According to DFT (PBEsol), tetragonal Ti4CrPd3 (P4/mmm, no. 123) has a unit-cell edge length a of 2.920 Å, a c of 13.79 Å, a density of 7.950 g/cm3, a mean nearest-neighbour distance of 2.663 Å and a separation of the closest pair of atoms of 2.530 Å.

At the HSE06 hybrid DFT level, Pt substituting for Mg in orthorhombic MgGeN2 (Pna21) (1 in 8) shows a unit-cell edge length a of 5.478 Å, a unit-cell edge length b of 6.741 Å, a c of 5.097 Å, a ⟨dNN⟩ (dopant site, 4-fold coordination) of 2.221 Å and a change in average atomic volume of 0.562 %.

According to r2SCAN meta-GGA, Nb6FeSn2 (P31m) has a unit-cell edge length a of 7.448 Å and a c of 3.408 Å.

At the r2SCAN meta-GGA level, a lithium-for-palladium substitution (next to 10 Pd and 2 Sn) in rhombohedral Pd5Sn (R32, no. 155) (substitution level 1/20) shows a unit-cell edge length a of 4.832 Å, a c of 13.87 Å, a ⟨dNN⟩ (dopant site, 12-fold coordination) of 2.788 Å and a change in average atomic volume of -0.363 %.

At the r2SCAN meta-GGA level, a tantalum-for-tungsten substitution in tetragonal MgWRh2 (P4/mmm, no. 123) (substitution level 1/8) shows a unit-cell edge length a of 2.895 Å, a c of 7.091 Å, a ⟨dNN⟩ (dopant site, 12-fold coordination) of 2.788 Å and a change in average atomic volume of 0.708 %.

According to r2SCAN meta-GGA, monoclinic Tl2Ga2S3Se (Pm, no. 6) has a unit-cell edge length a of 4.813 Å, a unit-cell edge length b of 3.871 Å, a c of 10.30 Å, a density of 6.261 g/cm3, a mean nearest-neighbour distance of 2.471 Å and a mean interatomic distance between selenium and its 6 nearest neighbouring atoms of 3.073 Å.

At the r2SCAN meta-GGA level, tetragonal MoFe3Si2 (P4/mmm, no. 123) shows a unit-cell edge length a of 2.716 Å, a c of 8.971 Å, a density of 8.022 g/cm3, a mean nearest-neighbour distance of 2.382 Å and a mean interatomic distance between molybdenum and its 12 nearest neighbouring atoms of 2.652 Å.

According to r2SCAN meta-GGA, an indium-for-cadmium substitution in chalcopyrite cadmium germanium arsenide (substitution level 1/10) has a unit-cell edge length a of 5.984 Å, a c of 11.39 Å, a ⟨dNN⟩ (dopant site, 4-fold coordination) of 2.667 Å and a change in average atomic volume of 0.977 %.

According to r2SCAN meta-GGA, an iron-for-nickel substitution in tetragonal Ti2NiB2 (P4/mbm, no. 127) (substitution level 1/8) has a unit-cell edge length a of 5.535 Å, a c of 3.373 Å, a ⟨dNN⟩ (dopant site, 4-fold coordination) of 2.235 Å and a change in average atomic volume of -0.090 %.

According to r2SCAN meta-GGA, ScIn3AlN5 (Imm2) has a unit-cell edge length a of 3.437 Å, a unit-cell edge length b of 3.439 Å, a c of 24.11 Å, a density of 5.669 g/cm3, a mean nearest-neighbour distance of 2.080 Å and a separation of the closest pair of atoms of 1.947 Å.

At the r2SCAN meta-GGA level, hexagonal In3As2Sb (P6_3mc, no. 186) shows a unit-cell edge length a of 4.414 Å and a c of 21.84 Å.

At the DFT (PBEsol) level, a sodium-for-calcium substitution in triclinic CaCuF5 (P-1, no. 2) (substitution level 1/4) (remark: not the ground state; doubtful: the cells may differ in a second way, such as a distortion that only some of them made, so their differences needn't come from the stated change) shows a unit-cell edge length a of 5.448 Å, a unit-cell edge length b of 5.330 Å, a c of 7.390 Å and a change in average atomic volume of -4.848 %.

According to r2SCAN meta-GGA, a sodium-for-gallium substitution in ZB gallium arsenide (substitution level 1/16) has a unit-cell edge length a of 5.703 Å, a ⟨dNN⟩ (dopant site, 4-fold coordination) of 2.683 Å and a change in average atomic volume of 1.962 %.

At the r2SCAN meta-GGA level, a bismuth-for-sulfur substitution in monoclinic LiSbS (P2_1/m, no. 11) (substitution level 1/8) shows a unit-cell edge length a of 4.594 Å, a unit-cell edge length b of 4.389 Å, a c of 7.281 Å, a ⟨dNN⟩ (dopant site, 5-fold coordination) of 2.857 Å and a change in average atomic volume of 4.159 %.

At the r2SCAN meta-GGA level, orthorhombic CsRbAuP (Amm2, no. 38) shows a unit-cell edge length a of 6.574 Å, a unit-cell edge length b of 10.67 Å and a c of 7.619 Å.

According to r2SCAN meta-GGA, a zinc-for-bismuth substitution in rhombohedral double perovskite Ba2BiSbO6 (substitution level 1/4) has a unit-cell edge length a of 5.988 Å, a c of 14.61 Å, a ⟨dNN⟩ (dopant site, 6-fold coordination) of 2.206 Å and a change in average atomic volume of -3.790 %.

According to r2SCAN meta-GGA, Cu substituting for Ni in LaNi2Al5 (Immm) (1 in 8) has a unit-cell edge length a of 4.016 Å, a unit-cell edge length b of 7.035 Å, a c of 9.660 Å, a ⟨dNN⟩ (dopant site, 7-fold coordination) of 2.496 Å and a change in average atomic volume of 0.340 %.

At the HSE06 hybrid DFT level, an aluminum-for-scandium substitution in wolframite-type scandium niobate (P2/c, no. 13) (substitution level 1/4) shows a unit-cell edge length a of 4.724 Å, a unit-cell edge length b of 5.633 Å, a c of 5.031 Å, a ⟨dNN⟩ (dopant site, 6-fold coordination) of 1.968 Å and a change in average atomic volume of -3.488 %.

At the r2SCAN meta-GGA level, tetragonal La2Pd5Zn2 (P4/mmm, no. 123) shows a unit-cell edge length a of 4.252 Å and a c of 9.394 Å.

At the r2SCAN meta-GGA level, a phosphorus-for-oxygen substitution in palladinite (palladium oxide) (substitution level 1/16) shows a unit-cell edge length a of 3.071 Å, a c of 5.443 Å, a ⟨dNN⟩ (dopant site, 4-fold coordination) of 2.153 Å and a change in average atomic volume of 2.625 %.

At the r2SCAN meta-GGA level, a scandium-for-calcium substitution in rhombohedral CaY2SnO6 (R3, no. 146) (substitution level 1/4) shows a unit-cell edge length a of 5.677 Å, a c of 14.82 Å, a ⟨dNN⟩ (dopant site, 6-fold coordination) of 2.177 Å and a change in average atomic volume of -0.696 %.

At the r2SCAN meta-GGA level, tetragonal MnPd6Bi (P4/mmm, no. 123) shows a unit-cell edge length a of 4.016 Å, a c of 7.985 Å, a density of 11.64 g/cm3, a mean nearest-neighbour distance of 2.781 Å and a mean interatomic distance between bismuth and its 12 nearest neighbouring atoms of 2.882 Å.

According to r2SCAN meta-GGA, an aluminum-for-mercury substitution (site 3 of 3) in trigonal Hg3Zn5S6Se2 (P3m1, no. 156) (substitution level 1/9) has a unit-cell edge length a of 3.952 Å, a c of 26.59 Å, a ⟨dNN⟩ (dopant site, 4-fold coordination) of 2.362 Å and a change in average atomic volume of -0.342 %.

At the DFT (PBEsol) level, a (100)-oriented slab of PtSiS (with a thickness of about 9 Å) shows a unit-cell edge length a of 5.714 Å, a unit-cell edge length b of 5.828 Å, a mean nearest-neighbour distance of 2.213 Å and a thickness between the outermost atoms of 7.157 Å.